Calculated properties

Compound & Functional & dTS(Mo-C), breaking bond [Å] & Magnitude of the TS imaginary frequency with the slab atoms held fixed [cm-1] & net QTAIM charge on the adsorbate in the transition state [e] & ZPE correction to Ea,fwd [eV] \\
\hline
surface reaction Mo(CH3)Cl_ads → MoCl_ads + CH3_ads over Mo(110) & rev-vdW-DF2 & 3.29 & 65 & -1.01 & -0.03 \\